Computed values

formula & space group & case & functional & remark & result \\
\hline
Fe2SmB2 & Fddd, #70 & - & r²SCAN & 4f levels left out & calculated band gap E_g 0.00 eV \\
Pt2Mo-type Ni2Mo & Immm, #71 & (010) facet, spin-paired calculation & r²SCAN & - & vacuum work function 5.15 eV \\
PtPd2Ac2Ba & Cmcm, #63 & (010) facet & r2SCAN+rVV10 & - & surface energy per unit area 0.39 J/m^2 \\
Zr2CsTe3 & P-6m2, #187 & - & r²SCAN & - & enthalpy of formation -1.05 eV/atom \\
threefold-coordinated oxygen vacancy adjacent to Ti and Sc in HfO2 at Δμ(O) = −1.7 eV & - & - & VASP (HSE06 single points, Freysoldt) & - & energy depth of the first captured electron 2.17 eV; effective Hubbard U of the defect 0.639 eV; E_bind 1.44 eV \\
AgBaGe & P6_3/mmc, #194 & (10-12) facet & r²SCAN & - & vacuum work function 3.32 eV \\
Pb2Rh2Ba & I4/mmm, #139 & - & GGA-PBE & - & total magnetic moment per atom 0.00 μ_B/atom \\
Al8Re4Y & I4/mmm, #139 & - & r²SCAN & - & total magnetic moment per atom 0.00 μ_B/atom \\